{"formula": "FePtPdNi5", "sg": "#123", "case": "neutral iron-on-platinum antisite defect (Fe_Pt), 32-atom simulation cell", "xc": "GGA-PBEsol", "average DOS within approximately ±0.4 eV of the Fermi level [states/eV per atom]": 1.093, "spin polarization near the Fermi level [%]": -46.35, "cell spin magnetic moment [Bohr magnetons]": 28.57, "maximum local spin moment [Bohr magnetons]": 3.020}
{"formula": "Mo3Ga2B2", "sg": "#71", "xc": "rev-vdW-DF2", "average DOS within approximately ±0.4 eV of the Fermi level [states/eV per atom]": 0.689}
{"formula": "PtGe2 (platinum digermanide)", "sg": "#58", "xc": "BEEF-vdW", "average DOS within approximately ±0.4 eV of the Fermi level [states/eV per atom]": 0.394}
{"formula": "BaLaAl2Ge2", "sg": "#164", "xc": "LDA", "average DOS within approximately ±0.4 eV of the Fermi level [states/eV per atom]": 0.473}
{"formula": "Ti6NbBi", "sg": "Amm2", "xc": "GGA-PBEsol", "average DOS within approximately ±0.4 eV of the Fermi level [states/eV per atom]": 1.223}
{"formula": "La3CoGa3Ge2", "sg": "#157", "case": "neutral gallium-on-lanthanum antisite defect (Ga_La), 27-atom simulation cell", "xc": "r²SCAN", "average DOS within approximately ±0.4 eV of the Fermi level [states/eV per atom]": 0.400, "spin polarization near the Fermi level [%]": 13.52, "cell spin magnetic moment [Bohr magnetons]": 2.151, "maximum local spin moment [Bohr magnetons]": 1.130}
{"formula": "ScRhNi4", "sg": "#216", "case": "copper substituting for nickel (Cu_Ni), 1 in every 16 substituted", "xc": "HSE03", "remark": "doubtful: the cells may be in different spin or electronic states, so their differences needn't come from the stated change", "average DOS within approximately ±0.4 eV of the Fermi level [states/eV per atom]": 0.479, "spin polarization near the Fermi level [%]": -48.31, "cell spin magnetic moment [Bohr magnetons]": 11.92, "maximum local spin moment [Bohr magnetons]": 0.885}
{"formula": "Ni4Bi2Sb2As3P", "sg": "#1", "xc": "r²SCAN", "average DOS within approximately ±0.4 eV of the Fermi level [states/eV per atom]": 0.383, "enthalpy of mixing ΔH_mix from the P21 end members Ni2BiSbAs2 and Ni2BiSbP2 [meV per atom]": 0.024}
{"formula": "Mg2Sc3Hf", "sg": "#123", "xc": "SCAN", "average DOS within approximately ±0.4 eV of the Fermi level [states/eV per atom]": 1.014}
{"formula": "Co14AuNi12", "sg": "#139", "xc": "r²SCAN", "average DOS within approximately ±0.4 eV of the Fermi level [states/eV per atom]": 0.907, "spin polarization near the Fermi level [%]": -70.49, "maximum local spin moment [Bohr magnetons]": 1.986}
{"formula": "CaRuRhC2", "sg": "#119", "case": "palladium substituting for ruthenium (Pd_Ru), 1 in every 5 substituted", "xc": "r2SCAN-L", "average DOS within approximately ±0.4 eV of the Fermi level [states/eV per atom]": 0.309}
{"formula": "TiNb", "sg": "#139", "case": "neutral niobium-on-titanium antisite defect (Nb_Ti) (next to 6 Nb and 8 Ti), 32-atom simulation cell", "xc": "HSE06", "average DOS within approximately ±0.4 eV of the Fermi level [states/eV per atom]": 1.264}
{"formula": "alpha-titanium aluminum carbide 312", "xc": "optPBE-vdW", "average DOS within approximately ±0.4 eV of the Fermi level [states/eV per atom]": 0.332}
{"formula": "Y5AgZn2", "sg": "#69", "xc": "HSE12", "average DOS within approximately ±0.4 eV of the Fermi level [states/eV per atom]": 0.725}
{"formula": "Mg3ZrIr4", "sg": "#123", "case": "neutral magnesium-site vacancy (V_Mg) (site 3 of 3), 32-atom simulation cell", "xc": "GAM", "average DOS within approximately ±0.4 eV of the Fermi level [states/eV per atom]": 0.521}
{"formula": "Mo2V2S3Se5", "sg": "Pm", "case": "Bi substituting for V (site 2 of 2), 1 in 4", "xc": "LDA", "average DOS within approximately ±0.4 eV of the Fermi level [states/eV per atom]": 0.534, "spin polarization near the Fermi level [%]": 2.27, "maximum local spin moment [Bohr magnetons]": 0.434}
{"formula": "TaCr2", "sg": "#227", "xc": "rev-vdW-DF2", "average DOS within approximately ±0.4 eV of the Fermi level [states/eV per atom]": 1.083}
{"formula": "2H-niobium diselenide", "xc": "HSE06+D3(BJ)", "remark": "doubtful: the cells may differ in a second way, such as a distortion that only some of them made, so their differences needn't come from the stated change", "average DOS within approximately ±0.4 eV of the Fermi level [states/eV per atom]": 0.620}
{"formula": "NbVCu2Ge4", "sg": "P4mm", "case": "neutral H interstitial, 32-atom cell", "xc": "TPSS", "average DOS within approximately ±0.4 eV of the Fermi level [states/eV per atom]": 0.319}
{"formula": "Sr2RhPt3Si4", "sg": "#115", "case": "lanthanum substituting for strontium (La_Sr), 1 in every 8 substituted", "xc": "HSE12", "average DOS within approximately ±0.4 eV of the Fermi level [states/eV per atom]": 0.319}
{"formula": "Zr3AlS", "sg": "#63", "xc": "GGA-PBEsol", "average DOS within approximately ±0.4 eV of the Fermi level [states/eV per atom]": 0.711}
{"formula": "Sc4BBi2", "sg": "#139", "xc": "r²SCAN", "average DOS within approximately ±0.4 eV of the Fermi level [states/eV per atom]": 0.592}
{"formula": "NbWMoS6", "sg": "#156", "xc": "rev-vdW-DF2", "average DOS within approximately ±0.4 eV of the Fermi level [states/eV per atom]": 0.258}
{"formula": "famatinite-type Cu3AsSe4", "case": "iodine substituting for selenium (I_Se), 1 in every 16 substituted", "xc": "GGA-PBEsol", "average DOS within approximately ±0.4 eV of the Fermi level [states/eV per atom]": 0.436}
{"formula": "Ba2Sr2Pd", "sg": "#123", "case": "neutral interstitial nitrogen atom (N_i), 30-atom simulation cell", "xc": "r2SCAN+SOC", "average DOS within approximately ±0.4 eV of the Fermi level [states/eV per atom]": 0.745}
{"formula": "hcp aluminum", "case": "lithium on a lattice site (Li_Al), Li doping level: 6.25%", "xc": "WC", "average DOS within approximately ±0.4 eV of the Fermi level [states/eV per atom]": 0.425}
{"formula": "Pd5Bi2", "sg": "#2", "case": "neutral native palladium interstitial (Pd_i), 28-atom simulation cell", "xc": "r2SCAN+D3(BJ)-ATM", "average DOS within approximately ±0.4 eV of the Fermi level [states/eV per atom]": 0.479}
{"formula": "Nb5C2", "sg": "P-1", "case": "neutral Nb vacancy (site 1 of 3), 28-atom cell", "xc": "GGA-PBEsol", "average DOS within approximately ±0.4 eV of the Fermi level [states/eV per atom]": 0.697}
{"formula": "Pt5Pd", "sg": "#123", "xc": "GGA-PBEsol", "average DOS within approximately ±0.4 eV of the Fermi level [states/eV per atom]": 1.574}
{"formula": "Y5PdAl4", "sg": "#123", "xc": "HSE06", "average DOS within approximately ±0.4 eV of the Fermi level [states/eV per atom]": 0.362}
{"formula": "WRuNi2", "sg": "#123", "case": "platinum substituting for ruthenium (Pt_Ru), 1 in every 8 substituted", "xc": "r2SCAN+rVV10+SOC", "average DOS within approximately ±0.4 eV of the Fermi level [states/eV per atom]": 0.753}
{"formula": "Sc2Pd8Te", "sg": "#123", "xc": "SG4", "average DOS within approximately ±0.4 eV of the Fermi level [states/eV per atom]": 0.314}